According to r2SCAN+rVV10, tetragonal MnFe2Se4 (I-42m, tetragonal) has a formation energy of -0.47 eV/atom.

At the r2SCAN+D4 level, tetragonal PICl6 (P-421m, tetragonal) shows a formation energy of -0.69 eV/atom.

According to r2SCAN+U, tetragonal CsFe3O4 (I-42d, tetragonal) has a formation energy of -1.52 eV/atom.

According to r2SCAN+U, triclinic V4O4(OH) (P1, triclinic) has a formation energy of -2.07 eV/atom.

According to r2SCAN, Y2FeCo3 (R-3m) has a formation energy of -0.09 eV/atom.

According to r2SCAN, hexagonal GdWB4 (P6/mmm, hexagonal) has a formation energy of -0.45 eV/atom.

At the r2SCAN+rVV10 level, orthorhombic YAuTe2 (Pmn21, orthorhombic) shows a formation energy of -1.05 eV/atom.

At the PBE level, tetragonal Sr3Fe2O5(OH)2 (I4/mmm, tetragonal) shows a formation energy of -1.93 eV/atom.

At the r2SCAN level, cubic Rh2CrSn (Fm-3m, cubic) shows a formation energy of -0.38 eV/atom.

According to r2SCAN, tetragonal LaOs2Si2B (P4/mmm, tetragonal) has a formation energy of -0.56 eV/atom.

According to r2SCAN, rhombohedral ScNiAl5Si3 (R3m, rhombohedral) has a formation energy of -0.27 eV/atom.

At the PBE level, hexagonal Ca2YTe3 (P63/mcm, hexagonal) shows a formation energy of -1.50 eV/atom.

At the r2SCAN+U level, rhombohedral MnPdAc2O6 (R-3, rhombohedral) shows a formation energy of -2.62 eV/atom.

At the PBE level, orthorhombic ScPtSi (Pnma, orthorhombic) shows a formation energy of -1.19 eV/atom.

At the r2SCAN+rVV10 level, orthorhombic Y2Pd3Te3 (Imm2, orthorhombic) shows a formation energy of -1.08 eV/atom.

At the HSE06 level, trigonal RaB2O3F2 (P31m, trigonal) shows a formation energy of -3.03 eV/atom.

At the r2SCAN+rVV10 level, tetragonal Ra4AcSbPo4 (I4/m, tetragonal) shows a formation energy of -1.64 eV/atom.

At the r2SCAN level, tetragonal NbVN (P4/nmm, tetragonal) (NM calculation) shows a formation energy of -1.00 eV/atom.

According to r2SCAN, hexagonal CaPd2Al3 (P6/mmm, hexagonal) has a formation energy of -0.81 eV/atom.

At the PBE level, trigonal Ti3B8P6 (P-3m1, trigonal) shows a formation energy of -0.59 eV/atom.

At the PBE level, rhombohedral Sc2MnCo3 (R-3m, rhombohedral) shows a formation energy of -0.32 eV/atom.

According to r2SCAN, cubic AlP2 (Pa-3, cubic) has a formation energy of -0.26 eV/atom.

At the PBE level, hexagonal Mn2Ga (P6/mmm, hexagonal) shows a formation energy of 0.01 eV/atom.

When TiBr3 (phase not stated) is measured, the formation enthalpy is -548.5 kJ/mol (298 K). According to r2SCAN+rVV10, TiBr3 (P-1) has a formation energy of -1.44 eV/atom.